Crystal  Space group  System  Method  Result  expt.
MoTi7N8  P2/m  -  GFN1-xTB (tight binding)  G_VRH 69.62 GPa; Hill-averaged Young's modulus 186.4 GPa  -
ZrMoSi2  Pmmm  -  PET-OMAD-S (machine-learned potential)  G_VRH 69.44 GPa; Hill-averaged Young's modulus 182.1 GPa; ν_VRH 0.311; longitudinal wave velocity of the polycrystalline aggregate 6.269 km/s; S-wave velocity of the polycrystalline material 3.282 km/s; Debye temperature from elastic wave velocities 436.8 K  -
wurtzite BP  P6_3mc  -  GFN1-xTB (tight binding)  G_VRH 137.1 GPa; Hill-averaged Young's modulus 321.0 GPa; elastic constant C11 360.8 GPa; elastic constant C12 76.57 GPa; elastic constant C13 43.21 GPa; elastic constant C33 417.7 GPa  BP (F-43m): shear modulus 136 GPa, Young's modulus 324 GPa
SnS  Fm-3m  on the lattice of GeS  r²SCAN  G_VRH 32.55 GPa; Hill-averaged Young's modulus 90.19 GPa; elastic constant C11 327.6 GPa; elastic constant C12 33.27 GPa; ν_VRH 0.386  unstrained SnS (Pnma): shear modulus 14.5 GPa (ultrasonic pulse echo), Young's modulus 39.6 GPa (ultrasonic pulse echo), Poisson's ratio 0.37 (ultrasonic pulse echo)
GaB2As3  P3m1  -  r²SCAN  G_VRH 84.73 GPa; Hill-averaged Young's modulus 200.7 GPa; elastic constant C11 218.1 GPa; elastic constant C12 43.52 GPa; elastic constant C13 40.59 GPa  -
TaSbO5  I4mm  -  CHGNet 0.3.0 (machine-learned potential)  G_VRH 45.90 GPa; Hill-averaged Young's modulus 121.6 GPa; elastic constant C11 237.6 GPa; elastic constant C12 136.5 GPa; elastic constant C13 74.49 GPa; elastic constant C33 111.4 GPa  -
CaFCl  P4/nmm  -  SevenNet-l3i5 (machine-learned potential)  G_VRH 21.81 GPa; Hill-averaged Young's modulus 56.25 GPa; elastic constant C11 95.80 GPa; elastic constant C12 32.49 GPa; elastic constant C13 37.46 GPa; elastic constant C33 39.69 GPa  -
SiC  P3m1  -  SevenNet-l3i5 (machine-learned potential)  G_VRH 46.03 GPa; Hill-averaged Young's modulus 126.7 GPa; elastic constant C11 362.1 GPa; elastic constant C12 224.3 GPa; elastic constant C13 58.25 GPa; elastic constant C33 237.2 GPa  SiC (phase not stated): shear modulus 183 GPa (ceramic, pressureless sintered, density 3163 kg/m3), Young's modulus 400 GPa (fibre)
wurtzite AlAs  P63mc  -  MACE-MPA-0 (machine-learned potential)  G_VRH 34.47 GPa; Hill-averaged Young's modulus 91.17 GPa; elastic constant C11 132.6 GPa; elastic constant C12 66.17 GPa; elastic constant C13 53.11 GPa; elastic constant C33 161.3 GPa  AlAs (F-43m): shear modulus 44 GPa, Young's modulus 116 GPa
GdNiBi  F-43m  -  MACE-MPA-0 (machine-learned potential)  G_VRH 47.55 GPa; Hill-averaged Young's modulus 122.0 GPa; elastic constant C11 177.3 GPa; elastic constant C12 51.34 GPa; elastic constant C44 39.36 GPa; ν_VRH 0.282  -
B2 PdAl  Pm-3m  -  MACE-MPA-0 (machine-learned potential)  G_VRH 41.14 GPa; Hill-averaged Young's modulus 113.1 GPa; elastic constant C11 170.8 GPa; elastic constant C12 139.5 GPa; elastic constant C44 76.79 GPa; ν_VRH 0.374  -
SrCo2ZrO6  P4/mmm  -  SevenNet-0 (machine-learned potential)  G_VRH 61.90 GPa; Hill-averaged Young's modulus 163.0 GPa; elastic constant C11 241.3 GPa; elastic constant C12 73.41 GPa; elastic constant C13 113.6 GPa; elastic constant C33 261.4 GPa  -